According to DFT-r2SCAN, a freestanding (110) thin film (t = 1.86 nm) of CoSi in P2<sub>1</sub>3, no. 198 (36-atomic-layer slab, Si-terminated on both sides, each cut 0.58 Å above the next Co/Si layer) (remark: magnetic here, unlike the bulk, perhaps spuriously) has an optimized spacing between layers 1 and 2, counted from the top surface of 0.588 angstrom, an optimized spacing between layers 2 and 3, counted from the top surface of 0.637 angstrom and an optimized spacing between layers 3 and 4, counted from the top surface of 0.185 angstrom.

At the DFT-r2SCAN level, a freestanding (110) thin film (t = 0.47 nm) of TaC in Fm-3m, no. 225 (3-layer slab) (remark: magnetic here, unlike the bulk, perhaps spuriously) shows an optimized spacing between layers 1 and 2, counted from the top surface of 1.504 angstrom and an optimized spacing between layers 2 and 3, counted from the top surface of 1.504 angstrom.

According to DFT-r2SCAN, a freestanding (110) thin film (t = 0.64 nm) of Nb<sub>3</sub>Al in Pm-3n, no. 223 (7-atomic-layer slab, Nb-terminated on both sides, unrelaxed spacing of 0.92 Å to the subsurface Al layer) has an optimized spacing between layers 1 and 2, counted from the top surface of 0.829 angstrom, an optimized spacing between layers 2 and 3, counted from the top surface of 0.890 angstrom and an optimized spacing between layers 3 and 4, counted from the top surface of 0.892 angstrom.

At the DFT-r2SCAN level, a freestanding (110) thin film (t = 1.75 nm) of HfN in Fm-3m, no. 225 (11-layer slab) (remark: magnetic here, unlike the bulk, perhaps spuriously) shows an optimized spacing between layers 1 and 2, counted from the top surface of 1.448 angstrom, an optimized spacing between layers 2 and 3, counted from the top surface of 1.658 angstrom and an optimized spacing between layers 3 and 4, counted from the top surface of 1.608 angstrom.

At the DFT-r2SCAN level, a freestanding (111) thin film (t = 0.43 nm) of OsAl in Pm-3m, no. 221 (atomic layers: 5, termination: Al on both faces) (remark: magnetic here, unlike the bulk, perhaps spuriously) shows an optimized spacing between layers 1 and 2, counted from the top surface of 0.676 angstrom, an optimized spacing between layers 2 and 3, counted from the top surface of 0.923 angstrom and an optimized spacing between layers 3 and 4, counted from the top surface of 0.923 angstrom.

According to DFT-r2SCAN, a freestanding (100) thin film (t = 5.08 nm) of TiN in Fm-3m, no. 225 (24-layer slab) has an optimized spacing between layers 1 and 2, counted from the top surface of 2.091 angstrom, an optimized spacing between layers 2 and 3, counted from the top surface of 2.117 angstrom and an optimized spacing between layers 3 and 4, counted from the top surface of 2.127 angstrom.

At the DFT-r2SCAN level, a free-standing 3.11 nm thick (110) film of CuAl2 in I4/mcm (29 atomic layers, both faces Al-terminated and cut 1.35 Å above the next Al layer, with 4.9 F atoms/nm² adsorbed in an ordered layer on the top face) shows an optimized spacing between layers 1 and 2, counted from the top surface of 1.452 angstrom, an optimized spacing between layers 2 and 3, counted from the top surface of 0.634 angstrom and an optimized spacing between layers 3 and 4, counted from the top surface of 0.826 angstrom.

At the DFT-PBEsol level, a freestanding (111) thin film (t = 1.8 nm) of Ni in Fm-3m, no. 225 (9-layer slab) shows an optimized spacing between layers 1 and 2, counted from the top surface of 1.973 angstrom, an optimized spacing between layers 2 and 3, counted from the top surface of 1.998 angstrom and an optimized spacing between layers 3 and 4, counted from the top surface of 2.002 angstrom.